Simulation summary

hydroxylated monoclinic HfO2 (-111) facet with 2.3 terminal OH and 2.3 μ-OH groups per nm², surface Hf atom (bonded to 7 O and H; 2.0 Å below the adsorbate-free surface's top heavy atom) beside intact adsorbed SiH3(NMe2), coverage 0.76 per nm² / PBEsol ΔSCF on r²SCAN+rVV10 geometries (remark: its lab check passed, but had no case like this; less sure for a transition metal in a compound) / Hf 4f7/2 BE shift from the substrate signal 0.09 eV